DFT-LDA gives a neutral Co interstitial in La6CoZn2 (space group P-62m) (27-atom cell, from the pure elements) (remark: doubtful: it includes the strain energy of another functional's geometry) an E<sub>f</sub> of 0.38 eV.

GGA-PBEsol gives the (100) surface of MgZn2WN4 (space group I-42m) (7.0 Å film) an ionisation energy of 5.82 eV.

r2SCAN meta-GGA gives a (11-20)-oriented surface of BiIn (space group P6<sub>3</sub>mc) (4.7 Å slab) a surface energy σ of 0.26 J/m2.

HSE06 hybrid DFT predicts that a (11-20)-oriented surface of Cd<sub>3</sub>S<sub>2</sub>Te (space group P3m1) (6.4 Å slab) has a surface energy σ of 0.30 J/m2.

r²SCAN+D3(BJ)-ATM gives a neutral In<sub>Ga</sub> center (site 2 of 2) in Al<sub>2</sub>Ga<sub>3</sub>InN<sub>6</sub> (space group C222) (pure-element reservoirs, 24-atom supercell) an E<sub>f</sub> of 1.52 eV.

GGA-PBEsol predicts that ordered Ga<sub>0.25</sub>In<sub>0.75</sub>Sb<sub>0.25</sub>P<sub>0.5</sub>As<sub>0.25</sub> (space group Cm) has a mixing energy relative to GaIn<sub>3</sub>P<sub>3</sub>As and GaIn<sub>3</sub>Sb<sub>3</sub>As in the Pm structure of 28.99 meV atom⁻¹.

r2SCAN meta-GGA gives a S<sub>O</sub> center (site 2 of 8) in AlGa<sub>3</sub>SiO<sub>8</sub> (space group Cm) (1 out of 16) a ΔE<sub>sub</sub> of 4.68 eV.

GGA-PBEsol gives a (100)-oriented surface of CoScBN (space group P4/nmm) (6.6 Å slab) a computed band gap E<sub>g</sub> of 0.00 eV.

PET-OMAD-S (machine-learned potential) gives Cu<sub>2</sub>CaSi (space group P6<sub>3</sub>/mmc) a modulus of rigidity (Hill average) of 41.53 GPa, a polycrystalline Young's modulus (Hill) of 102.9 GPa, a stiffness matrix element C11 of 193.5 GPa, a stiffness matrix element C12 of 52.75 GPa, a stiffness matrix element C13 of 16.21 GPa and a stiffness matrix element C33 of 89.42 GPa.

vdW-DF-cx predicts that a neutral Cu<sub>Y</sub> center in Cu<sub>2</sub>YLaO<sub>2</sub>Te<sub>2</sub> (space group P4mm) (pure-element reservoirs, 32-atom supercell) (remark: doubtful: it includes the strain energy of another functional's geometry) has an E<sub>f</sub> of 6.72 eV.

HSE06 hybrid DFT gives Ga<sub>2</sub>Ir (space group P-62m) a DOS near E<sub>F</sub> (about ±0.4 eV) of 0.215 states/eV per atom.

GGA-PBEsol gives Pd<sub>6</sub>Ba<sub>2</sub>SiAs (space group R-3m) a stiffness matrix element C33 of 137.3 GPa, a stiffness matrix element C44 of 21.96 GPa, a ν (Hill average) of 0.375, a speed of sound (longitudinal, polycrystalline) of 4.101 km/s, a v<sub>t</sub> (polycrystal) of 1.834 km/s and an elastic Debye temperature θ<sub>D</sub> of 224.2 K.